Simulation summary

According to ωB97M-V//r2SCAN+rVV10, the reaction Si2H6(g) + H* → Si2H5* + H2(g) (exchange with a surface group; the molecule's Si atom gives one of its own H atoms to the leaving group, and takes the surface's) at a surface Si atom at a step's edge on Si(001)-(2×1):H with non-rebonded SB steps (4.73 nm² cell) (remark: not checked against measurements) has an adsorption energy before reaction (negative if bound) of -0.42 eV, an overall reaction energy, from separated reactants to separated products of -0.13 eV, a reaction energy ΔE, separated reactants → adsorbed products (before desorption) of -0.16 eV and a ΔE_des of the gaseous product of 0.04 eV. According to r2SCAN+rVV10, the reaction O-SiMe3* + O → O-SiMe2(CH2)* + OH (hydrogen abstraction by a radical; following O-H* + SiMe3(NMe2) → O-SiMe3* + HNMe2; the grafted Si is bonded to one O of the surface) on hydroxylated α-cristobalite SiO₂(101) with 4.9 single silanols per nm² (1.63 nm² cell) (remark: not checked against measurements) has an adsorption energy before reaction (negative if bound) of -0.04 eV, an overall reaction energy, from separated reactants to separated products of -0.19 eV, an energy of the separated products relative to the separated reactants, at the best site found of -0.26 eV, a reaction energy ΔE, separated reactants → adsorbed products (before desorption) of -0.37 eV and a ΔE_des of the gaseous product of 0.17 eV. At the rev-vdW-DF2//r2SCAN+rVV10 level, the reaction SiH3CH3(g) → SiH2CH3* + H* (dissociative adsorption; SiH2CH3 goes to the Ge atom and H to the Si atom) at neighbouring atoms of two dimers in one row (bare Si and bare Ge) on clean Si(001)-2×1 (2.36 nm² cell) (remark: not checked against measurements) shows an adsorption energy before reaction (negative if bound) of -0.50 eV.